Computed values

compound  space group  case  functional  remark  result
tetragonal V2CO  P4/mmm  fixed V2CN cell  RPBE  -  mean density of states in a window of roughly ±0.2 eV centred on E_F 0.782 states/eV per atom; ⟨v_F⟩ 3.223 10⁵ m/s; degree of spin polarisation around E_F 15.15 %; largest local magnetic moment (spin contribution) 1.123 Bohr magnetons
InAlO3  R-3c  -  MACE-MPA-0 (machine-learned potential)  without LO-TO splitting  highest-frequency Γ mode without LO–TO splitting 667 cm^-1